When a vacancy of Hf next to interstitial H in HfSiO4 (I41/amd) is calculated with r²SCAN (remark: the host may rearrange around v_Hf–H_i(+1)), the transition level above valence band (+1/-1) is 0.48 eV.
We ran r²SCAN on the (110) surface plane of TiW (Fd-3m, cubic) (outermost layer TiW, subsurface TiW) and found that its moment within spheres of topmost atoms (Ti) is 0.97 μB.
When the (101) surface of ZrGeO4 (I41/a) (ending in ZrO over O, from the bulk band edges) is calculated with HSE06, the ionization potential is 7.55 eV.
We ran r2SCAN+U on the (11-20) surface plane of 2H-barium nickelate (P63/mmc, hexagonal) (outermost layer O, subsurface BaNiO, from the bulk band edges) and found that its ionization potential is 6.10 eV.
We ran r²SCAN on Ba on Hf's site next to Nb on Hf's site in monoclinic HfO2 (P21/c) (remark: the host may rearrange around Ba_Hf–Nb_Hf(+1)) and found that its metastable transition level above valence band (+1/0) is 0.52 eV.
When the (110) surface plane of NiSeO4 (nickel selenate) (Cmcm, orthorhombic) (outermost layer O, subsurface Se and 2 O) is calculated with r2SCAN+U, the moment within spheres of topmost atoms (Ni) is 1.67 μB.
When the (10-10) surface plane of Zr5CoSb3 (P63/mcm, hexagonal) (outermost layer Sb, subsurface Zr) is calculated with r²SCAN, the surface energy is 1.08 J/m2.
When a neutral Sn vacancy in Ti3Sn2O10 (Cmm2) (site 2b at 0 0.5 0.49, Sn-rich) is calculated with r²SCAN, the formation energy is 9.49 eV.